Computed values

ordered GaP$_{0.6}$As$_{0.4}$ [C2], (100) face, 17.5 Å slab | DFT (LDA) (remark: doubtful: it includes the strain energy of another functional's geometry) | surface energy: 1.30 J/m²
TaGaO$_{4}$ [C2/m], (100) face, 12.0 Å slab | DFT-r2SCAN | calculated smallest direct gap: 2.348 eV
ordered AlP$_{0.25}$As$_{0.75}$ [P3m1], (11$\bar{2}$0) face, 4.0 Å slab | WC | electron affinity: 3.75 eV
AgAsO$_{3}$ [R$\bar{3}$], Li$_\text{Ag}$ center, 1 in every 8 substituted | OFR2 (remark: doubtful: it includes the strain energy of another functional's geometry) | substitution energy: -3.20 eV
Cd$_{2}$AuAg$_{3}$O$_{8}$ [P$\bar{1}$] | DFT-HSE06 | mean distance from Au to its 4 nearest neighbours: 1.981 Å
PdCo$_{3}$Fe$_{4}$ [I4/mmm], (100) face, 3.8 Å slab | DFT-PBEsol | mean distance to the nearest neighbour: 2.362 Å | distance between the film's outermost nuclei: 2.779 Å | shortest distance between two atoms: 2.280 Å
VCsSSe$_{2}$ [P$\bar{1}$], (100) face, 10.9 Å slab | DFT-HSE06 | magnetic moment: 0.10 μB per atom
Hf3RhCo2 [P4/mmm], (110) surface, 8.9 Å film | DFT-HSE06 (remark: doubtful: it includes the strain energy of another functional's geometry) | surface energy: 2.09 J/m²
W$_{3}$Ta$_{2}$S$_{8}$Se$_{2}$ [P1], Sb$_\text{Ta}$ center (site 2 of 2), 1 in every 4 substituted | N12 (remark: doubtful: the average over energy may be far from the value at the Fermi level itself, and can even change the other way) | density of states within about 0.4 eV of the Fermi level: 0.271 states/eV per atom
Al4As3Sb [I-42m], Bi substituting for Sb, 1 in 4 | DFT-HSE06 | substitution energy: 0.64 eV
V2Ti2O7 [C2/m] | DFT-PBEsol | bulk modulus: 136 GPa
TiMo2NbC4 [P-1], neutral Nb vacancy, 32-atom cell, from the pure elements | r2SCAN+D3(BJ)-ATM | formation energy: 4.46 eV
Y$_{5}$CS$_{5}$ [P$\bar{1}$] | DFT (LDA) | density of states within about 0.4 eV of the Fermi level: 0.203 states/eV per atom
CrRu2 [P63/mmc], (10-10) surface, 7.1 Å film | DFT (LDA) (remark: doubtful: it includes the strain energy of another functional's geometry) | surface energy: 3.56 J/m²
CoNiGe [P-62m] | PET-OMat-S (machine-learned potential) | volume: 11.9 Å³ per atom
TaTi7N4 [Imma], middle pair | DFT-r2SCAN | density of states within about 0.4 eV of the Fermi level: 0.453 states/eV per atom
LuNa$_{3}$Cl$_{6}$ [R3] | B1WC | calculated widest gap near the Fermi level: 6.786 eV | calculated gap between filled and empty levels: 6.786 eV
CdAs$_{2}$ [P2$_{1}$/c], (100) face, 9.6 Å slab | DFT-r2SCAN | mean distance to the nearest neighbour: 2.514 Å | distance between the film's outermost nuclei: 7.635 Å | shortest distance between two atoms: 2.453 Å
Rh5Zn [P4/mmm], (101) surface, 5.2 Å film | DFT (LDA) (remark: doubtful: it includes the strain energy of another functional's geometry) | surface energy: 2.83 J/m²
Pt$_{3}$SnS$_{2}$Se$_{6}$ [Pm] | HSE06+D3 | mean spacing of the layers: 5.733 Å
CuSr$_{2}$Ba [R$\bar{3}$m], (11$\bar{2}$0) face, 6.5 Å slab | DFT-r2SCAN | surface energy: 0.47 J/m²
Ni$_{2}$SrF$_{6}$ [P$\bar{3}$1m] | DFT-PBEsol | lowest optical phonon at the zone centre (negative if imaginary): 102.9 cm⁻¹
AuLaBa$_{2}$ [P4mm], (110) face, 13.8 Å slab | DFT-PBEsol | surface energy: 0.50 J/m²
cotunnite PbCl$_{2}$ [Pnma], (001) face, 14.9 Å slab | DFT (LDA) | ionization energy: 6.99 eV
AgNbTaS$_{4}$, V$_\text{Nb}^{×}$ center in a sheet, calculated in a cell of 28 atoms | HSE12s+SOC (remark: doubtful) | work function: 6.54 eV
In$_{6}$P$_{2}$As$_{3}$Sb [P$\bar{4}$m2], V$_\text{In}^{×}$ center (site 2 of 3), calculated in a cell of 24 atoms | DFT-HSE06 | calculated widest gap near the Fermi level: 0.243 eV | calculated gap between filled and empty levels: 0.000 eV
Ta$_{2}$NiS$_{6}$ [C2/m], two-dimensional crystal, 1 layer thick | PBEsol+DMFT | largest lasting moment of a d shell in the paramagnet: 0.037 μB | largest instantaneous moment of a d shell: 0.983 μB | mass enhancement of the quasiparticles: 1.025
AuCuO$_{2}$ [P6$_{3}$/mmc], (10$\bar{1}$0) face, 5.2 Å slab | HISS | largest spin moment on one atom: 0.522 μB
HfTiNi2Si8 [P1], neutral Si vacancy (site 1 of 8), 36-atom cell, from the pure elements | DFT-PBEsol (remark: doubtful: a label or description may not fit the structure that was computed) | formation energy: 1.07 eV
Co$_{4}$RhIr$_{3}$ [R3m] | PET-OMat-S (machine-learned potential) | lowest optical phonon at the zone centre (negative if imaginary): 50.82 cm⁻¹
MoNbGe$_{4}$ [C2/m], (110) face, 9.3 Å slab | DFT-HSE06 (remark: doubtful: it includes the strain energy of another functional's geometry) | surface energy: 1.82 J/m²
NiAg4Al5 [Pm], Si substituting for Al (site 1 of 5), 1 in 20 | DFT-PBEsol | substitution energy: 0.83 eV